Task: estimate the DFT-HSE06 result for HfZr$_3$O$_8$ in P-1.
Answer: calculated smallest direct band-gap energy E$_g$,dir 5.35 eV

Q: What does r2SCAN+rVV10 give for CuInBr4 in P-3?
A: The magnetic moment per atom is 0.00 μ_B/atom.

Q: What does r2SCAN+rVV10 give for GeSiS in C2/c?
A: The mass density is 3.29 g/cm^3, the energy relative to competing phases is 55 meV/atom and the cohesive energy per atom is 4.31 eV per atom.

Task: estimate the DFT-r2SCAN result for Ta5N3 in P21.
Answer: calculated bandgap 0.00 eV

Task: estimate the r2SCAN+rVV10 result for AuZn$_2$Bi in P6$_3$/mmc.
Answer: formation energy from the elements 0.06 eV per atom

Q: What does DFT-r2SCAN give for the (001) surface of PtHg in P4/n?
A: The workfunction is 4.29 eV.

Task: estimate the DFT-PBEsol result for the (110) surface of LiZr10CoPd10Pb10 in C222.
Answer: surface energy per unit area 1.51 J m-2

Task: estimate the DFT-r2SCAN result for Ti$_2$Se$_5$ in P2$_1$/m.
Answer: calculated smallest direct band-gap energy E$_g$,dir 0.25 eV

Q: What does r2SCAN+rVV10 give for a K$_4$Na$_2$Hg$_3$PbSn$_2$(001) slab in Cmcm?
A: The workfunction is 1.39 eV.

Q: What does DFT-r2SCAN give for radium iodide (RaI$_2$) in Fm-3m?
A: The atomic volume is 51.2 Å^3/atom.

Task: estimate the DFT-r2SCAN result for Zr$_2$CrB$_2$ in P4/mbm.
Answer: magnetic moment per atom 0.00 μ_B/atom

Task: estimate the DFT-r2SCAN result for a Nb$_3$SiC(150) slab in Cmcm.
Answer: surface energy per unit area 2.39 J m-2

Q: What does r2SCAN+rVV10 give for Zn$_3$CoTe$_5$ in P3?
A: The mass density is 6.25 g/cm^3, the energy relative to competing phases is 41 meV/atom, the cohesive energy per atom is 2.89 eV per atom and the total DOS at the Fermi energy is 0.18 per eV per atom.

Q: What does r2SCAN+rVV10 give for HgSnGeAs$_2$ in Imma?
A: The elastic shear modulus is 21 GPa and the tensile modulus is 56 GPa.

Task: estimate the DFT-r2SCAN result for Al2B in P-3m1.
Answer: mass density 2.87 g/cm^3, energy relative to competing phases 28 meV/atom, cohesive energy per atom 4.46 eV per atom and total DOS at the Fermi energy 0.25 per eV per atom

Task: estimate the r2SCAN+U result for YCoMnF$_7$ in Pnma.
Answer: calculated smallest direct band-gap energy E$_g$,dir 3.92 eV